Within optB88-vdW//r²SCAN+rVV10, the reaction Ru(tmm)(CO)3 → Ru(tmm)(CO)2* + CO* (Ru(tmm)(CO)3 = tricarbonyl(trimethylenemethane)ruthenium) at a full inhibitor layer of iodoethane (bound by EtI → C2H4* + I* + ½ H2; 2.5 per nm²) on bare Ru(0001) (1.57 nm² cell) (remark: not checked against measurements; the inhibitors move aside, over an unknown barrier) is found to have an energy of the adsorbed products relative to the separated reactants of -0.84 eV.